Simulation summary

Mg2YAs2 (magnesium yttrium arsenide) in P-3m1, (0001) facet, 13.7 Å thick film / optB88-vdW / work function Φ: 2.44 eV
intermetallic Cu3Sn(3 1 1) in Pm-3m, 10.3 Å thick film / r²SCAN+SOC / work function Φ: 4.48 eV
Nb (niobium), (111)-cut slab, approximately 11 Å thick, with Ti on the outermost Nb sites / TASK / work function Φ: 3.32 eV
IrRhCoCu in P3m1, (11-20) surface, 6.6 Å film / DFT (r2SCAN) (remark: doubtful) / work function Φ: 4.52 eV
LaTaGe (lanthanum tantalum germanide) in P4/nmm, (1 0 0) facet, 6.1 Å thick film / r²SCAN+SOC / work function Φ: 3.35 eV
Ti3In2 in R-3m, (10-11) surface, 11.7 Å film / DFT (r2SCAN) (remark: doubtful) / work function Φ: 4.19 eV
intermetallic Fe2CuAl3(1 1 0) in P4/mmm, 6.1 Å thick film / DFT (PBEsol) / work function Φ: 4.80 eV
Y2IrNiAl in Imm2, (100) surface, 8.3 Å film / vdW-DF2 / work function Φ: 3.79 eV